Calculated properties

## L10 MnPd [P4/mmm], Mg substituting for Mn, 1 in 16
r2SCAN results
ΔE_sub: -0.34 eV

## double perovskite Sr2AlTaO6 [Fm-3m], Gd substituting for Ta, 1 in 4
MACE-MPA-0 (machine-learned potential) results
ΔE_sub: 4.32 eV

## YSc3Cu4 [P4/mmm], Ti substituting for Sc (site 1 of 3), 1 in 12
r2SCAN+SOC results
remark: doubtful: it includes the strain energy of another functional's geometry
ΔE_sub: 0.64 eV

## Mo6NbTaTi [Fmm2], Zr_Nb, 1/4 substitution
PBEsol results
ΔE_sub: 0.58 eV

## TaHfSe [P4/nmm], W_Ta, 1/8 substitution
r2SCAN+D3(BJ) results
ΔE_sub: 0.19 eV

## Al2Ga4P3As3 [P-4m2], Si_Ga (site 1 of 2), 1/16 substitution
HSE06 results
remark: doubtful
ΔE_sub: 1.81 eV

## CdGa2SnAs4 [I-42m], Pb substituting for Sn, 1 in 5
HSE06 results
remark: doubtful: it includes the strain energy of another functional's geometry
ΔE_sub: 0.68 eV

## Sn2NiRuTa2 [I-42d], Co_Ru, 1/4 substitution
PET-OMat-S (machine-learned potential) results
ΔE_sub: -0.01 eV

## orthorhombic lanthanum titanium trioxide [Pnma], Sc_La, 1/8 substitution
OFR2 results
remark: doubtful: it includes the strain energy of another functional's geometry
ΔE_sub: 1.48 eV

## Al5Mo [R-3c], Zn_Mo, 1/8 substitution
r2SCAN results
ΔE_sub: 2.99 eV

## Co2Si-type SnPd2, Bi_Sn, 1/8 substitution
LDA results
remark: doubtful: it includes the strain energy of another functional's geometry
ΔE_sub: 1.31 eV

## Al4Mo [P1], Cd_Al (site 2 of 7), 1/24 substitution
HSE06 results
ΔE_sub: 1.71 eV